DFT results

[r²SCAN] orthorhombic Y3Ag2Ga9 intermetallic (Immm): net magnetic moment = 0.0 μB per atom
[r²SCAN] Dy2Ru3Ga9 (Cmcm) (remark: 4f moments left out): net magnetic moment = 0.0 μB per atom
[r2SCAN+rVV10] orthorhombic Sc5Ga2Bi2 intermetallic (Cmce) (remark: the magnetic order is undecided): net magnetic moment = 0.1 μB per atom
[r²SCAN] hexagonal ZnSc4N3 (zinc scandium nitride) (P63/mmc) (remark: the magnetic order is undecided): net magnetic moment = 0.0 μB per atom
[r²SCAN] cubic Sr3Bi5O12 (strontium bismuth oxide) (Ia-3d): net magnetic moment = 0.0 μB per atom
[HSE06] monoclinic RbIn3S5 (rubidium indium sulfide) (P2/m): net magnetic moment = 0.0 μB per atom
[r²SCAN] orthorhombic Zr2Be2Tl intermetallic (Cmmm): net magnetic moment = 0.0 μB per atom
[r²SCAN] cubic ordered In0.25Al0.75As (P-43m): net magnetic moment = 0.0 μB per atom